Calculated properties

formula	space group	case	functional	remark	result
m-ZrO<sub>2</sub>	-	pair made of H at an interstitial site and Cl incorporated on the O sublattice, charge +1, spin 1/2, on the O site with 3 Zr at a mean 2.09 Å, about C1 symmetry, nucleus: Zr with 7 O at 2.05 to 2.29 Å, 3.17 Å from the atom with the most spin	PBEsol on HSE06 geometries	not checked against measurements; this charge is never the stable one	quadrupole coupling eQVzz/h of ⁹¹Zr -10.3 MHz
HfZrO<sub>4</sub>	Pc	Cr incorporated on the Hf sublattice, polar orthorhombic phase, Hf and Zr in alternate (001) planes, charge -1, spin 3/2, about C1 symmetry, nucleus: Zr with 7 O at 2.04 to 2.27 Å, 3.36 Å from the atom with the most spin	HSE	not checked against measurements	quadrupole coupling eQVzz/h of ⁹¹Zr -22.1 MHz; field-gradient asymmetry η 0.66
ZrSiO<sub>4</sub>	I4<sub>1</sub>/amd	pair made of an O vacancy and La incorporated on the Zr sublattice, charge 0, spin 1/2, about Cs symmetry, nucleus: Zr with 8 O at 2.10 to 2.28 Å, 3.64 Å from the atom with the most spin	HSE	this charge is never the stable one	quadrupole coupling eQVzz/h of ⁹¹Zr 24.2 MHz; field-gradient asymmetry η 0.60; net spin on the atom (in its Voronoi cell) 0.011 electrons; net s spin on the atom (in its PAW sphere) 0.003 electrons; net p spin on the atom (in its PAW sphere) 0.001 electrons; net d spin on the atom (in its PAW sphere) 0.007 electrons